Computed values

compound, symmetry, case, functional, remark, result
titanium trialuminide (Al3Ti), I4/mmm, "(103) slab, outer planes as cut: Al/Ti/Al/Al at depths of 0.0/0.6/1.1/1.7 Å, axes: 3.8 × 3.8 × 8.6 Å", rev-vdW-DF2, not checked against measurements, work function 4.34 eV
t-Hf0.5Zr0.5O2:Pb (P42/nmc) with 9.38% Pb on the cation sublattice and 4.69% charge-compensating V_O on the O sublattice, -, "no applied stress, one SQS realization with cell contents Zr15Hf14Pb3O61", r²SCAN+rVV10, "the tetragonal cell is distorted, and is tetragonal only on average", volume per cation site 34.18 Å³